{"compound": "ordered TaW0.5Mo0.5C2", "space_group": "Amm2", "system": "point defect W_Ta^{0} (site 1 of 2), 24-atom cell, from the pure elements", "method": "SevenNet-0 (machine-learned potential)", "E_f [eV]": 0.30}
{"compound": "willemite-II Si3N4", "space_group": "I-43d", "system": "neutral H interstitial, 28-atom cell, N-rich", "method": "GGA-PBE", "remark": "doubtful: it includes the strain energy of another functional's geometry", "E_f [eV]": 3.29}